Computed values

TaFe (Pm-3m) was studied in WC (remark: doubtful: it includes the strain energy of another functional's geometry), where its ΔH_mix from the Im-3m end members Ta and Fe equals -190.3 meV/atom.